| Formula | Case | Theory | Remark | Result |
|---|---|---|---|---|
| the aqueous cleavage of the Nb-N bond of NbO(OH)2-NHNbO(OH)2 (a cluster model of the oxidised surface of a nitride of Nb) by acid hydrolysis with H3O⁺ | 3 further explicit waters, etchant at 1 mol/L, hydrolysis | ωB97M-V/C-PCM//B3LYP-D4 | this method missed its lab check; includes the metal's uptake of water; the metal may hold too few waters; forms with a further bridge, which can be much lower, were left out | ΔG(separated reactants → reactant complex) at 25 °C -102.3 kJ/mol; Gibbs free energy of activation for Nb–N bond cleavage at 25 °C relative to the separated reactants -79.7 kJ/mol; Gibbs free energy of the product complex relative to the separated reactants at 25 °C -148.1 kJ/mol |
| monolayer-H-terminated 4H-SiC(0001), one H per surface Si atom, after adsorbing 6.1 HCl per nm² | 0.98 nm² slab cell | r²SCAN+rVV10 | a rebuilt layer, which a real surface needn't reach; on the hexagonally stacked one of this polytype's two terraces; this method missed its lab check on level shifts | E_VBM − E_vac for the upper half of the slab -7.03 eV; lowest unoccupied state in the upper half of the slab, referenced to the vacuum level -3.83 eV |
| otherwise hydrogen-terminated Si(110) surface | band of the Si-H stretch of SiH bonded to three Si (the higher in wavenumber of 2 such; 3 modes per cell) at the reacting site after the step GaCl3(g) → GaCl2* + Cl* (at two bonded surface atoms (bare Si and bare Si)), 1.3 nm² per periodic cell | DFT (PBEsol) | the product may have lower forms | ω_harm (intensity-weighted mean) 2107 cm⁻¹ |
| zinc-blende Ge0.5Si0.5 | W replacing Si, ordered configuration, -1 charge state, spin moment 1 μB, carrier scattering excluded, defect density 1e20 cm⁻³ | r²SCAN + T-matrix and Boltzmann transport | this method missed its lab check on dopants that give free carriers; leaves out scattering by the defect's spin or reorientation; the real, disordered material conducts heat much less well; the force constants are rough; sensitive to a small gap between the defect's levels | ⟨τph-def⁻¹⟩ at 0.5 THz (mass difference only) 0.048 ns⁻¹; ⟨τph-def⁻¹⟩ at 1 THz (mass difference only) 1.0 ns⁻¹; ⟨τph-def⁻¹⟩ at 1.5 THz (mass difference only) 11 ns⁻¹; ⟨τph-def⁻¹⟩ at 2 THz (mass difference only) 140 ns⁻¹; ⟨τph-def⁻¹⟩ at 3 THz (mass difference only) 56 ns⁻¹; ⟨τph-def⁻¹⟩ at 4 THz (mass difference only) 37 ns⁻¹ |
| zinc-blende gallium(III) arsenide | vacancy-Te pair (V_{As}–Te_{As}), total magnetic moment 0 μB for q = +2 and 1 μB for q = +1 | HSE06 hybrid DFT | one charge is never the lowest (negative U); such values missed their lab check | relaxation energy in charge state +2, from the equilibrium geometry of charge state +1 0.45 eV; relaxation energy in charge state +1, from the equilibrium geometry of charge state +2 0.47 eV |
| Al(C2H5)F2 adsorbed on Al-terminated D023-ZrAl3(110) | - | rev-vdW-DF2 | this method missed its lab check on binding energies | free energy of adsorption with harmonic vibrational contributions at 200 °C and 10 Pa -0.70 eV; free energy of adsorption with harmonic vibrational contributions at 300 °C and 10 Pa -0.42 eV; free energy of adsorption with harmonic vibrational contributions at 400 °C and 10 Pa -0.14 eV |
| glassy Nb2O5 | reaction Nb-O + CH3OH → Nb-OCH3 + H-O of one molecule with one Nb-O bond, one bond chosen for a low-lying TS, d(Nb–O) = 3.39 Å, ∠Nb–O–Nb = 113° and 134° from this bond, 5 O on the attacked Nb, 2 Nb on the leaving O | r²SCAN+rVV10 | this method missed its lab check on reaction energies; a learned potential made the glass; other bonds change too; the search is unsure in glasses with a metal; the attacked bond doesn't fully break; counted from a lower form of the glass | energy of reaction from the separated gas molecule and glass, negative when energetically favored -0.72 eV |
| Nb monomer on Os(0001) | - | transition-state theory on r²SCAN+rVV10 | this method missed its lab check on barriers | k_hop per path along the easiest direction (T = 25 °C) 2600 s⁻¹; k_hop per path along the easiest direction (T = 100 °C) 170000 s⁻¹; k_hop per path along the easiest direction (T = 250 °C) 2e+07 s⁻¹; k_hop per path along the easiest direction (T = 400 °C) 2.8e+08 s⁻¹ |